With DFT-r2SCAN, we obtain for Co3Ga2Ge2 (Immm) a net magnetization of 0.21 μB per atom.
Calculations on Au1 Ba2 S5 Zr1 (Cmc2₁, No. 36) with DFT-HSE06 yield a calculated band gap Eg of 0.00 eV.
Calculations on Ba4CmIr3O12 (C2/m) with DFT-r2SCAN yield a cell volume per atom of 14.9 Å3/atom.
Calculations on Ba3PtAs4 (Immm) with r2SCAN+rVV10 yield an elastic modulus c11 of 85.5 GPa, an elastic modulus c12 of 28.7 GPa, an elastic modulus c13 of 32.1 GPa, an elastic modulus c22 of 93.3 GPa, an elastic modulus c23 of 46.5 GPa and an elastic modulus c33 of 78.2 GPa.
Calculations on the 121Sb Mössbauer spectrum of In3 Sb1 Te2 (I4/mmm, No. 139) with r2SCAN+rVV10 yield a chemical isomer shift of antimony with respect to InSb of -0.76 mm/s, a Sb quadrupole interaction eQV_zz of -2.77 mm/s, an EFG tensor eigenvalue Vzz for Sb of 6.33 ×10²¹ V/m² and a Sb-site field-gradient asymmetry parameter of 0.00.
With DFT-r2SCAN, we obtain for Al2 Hf6 Ni1 (P6̄2m, No. 189) an avg. Im ε_inter for λ from 800 to 2500 nm of 25.
Calculations on DyMn6Ge6 (P6/mmm) with DFT-r2SCAN yield a ratio of absorption cross-section to particle volume for a small sphere suspended in water at wavelengths of 400 to 700 nm of 12 μm²/μm³ and a ratio of absorption cross-section to particle volume for a small sphere suspended in water at wavelengths of 700 to 1350 nm of 4.0 μm²/μm³.
With r2SCAN+rVV10, we obtain for C₃H₄LiN₇O (P1̄, No. 2) a Pugh ratio (K/G) of 3.03, a vl of 5.22 km s⁻¹, a S-wave velocity VS of 2.50 km s⁻¹, a Debye velocity of 2.81 km s⁻¹, a Debye temperature (ΘD) of 393 K and a minimum lattice thermal conductivity of 1.3 W/m-K.
Calculations on Ce2 Cs3 Sc1 Te6 (C2/m, No. 12) with r2SCAN+rVV10 yield an electron occupation of the 5p subshell per cesium atom of 6.0, an occupied Cs 5p band centre relative to the VBM of -9.28 eV, an electron occupation of the 5d subshell per cerium atom of 1.8, an electron occupation of the 4f subshell per cerium atom of 1.2, an occupied Ce 4f band centre relative to the VBM of -0.16 eV and an electron occupation of the 3d subshell per scandium atom of 1.6.
Calculations on AgCoF5 (C2/c) with r2SCAN+U yield a density of states effective mass for electrons of 8.4 mₑ, an effective density of states in the conduction band at 300 K of 6.1e+20 cm⁻³, an energy separation to the next conduction band of the same spin of 0.67 eV, a hole mass of 2.6 mₑ, a mdh* of 4.1 mₑ and an effective valence band density of states (300 K) of 2.1e+20 cm⁻³.
With DFT-r2SCAN, we obtain for Cu3Al (Pm-3n) a mean net atomic charge of Cu from Bader analysis of -0.53 e and a mean net atomic charge of Al from Bader analysis of 1.60 e.
Calculations on Cu1 Y2 (Pnma, No. 62) with DFT-r2SCAN yield an electron occupation of the 4d subshell per yttrium atom of 2.2, a DOS-weighted average of E − EF over occupied Y 4d states of -1.33 eV, an electron occupation of the 3d subshell per copper atom of 9.6 and a DOS-weighted average of E − EF over occupied Cu 3d states of -3.20 eV.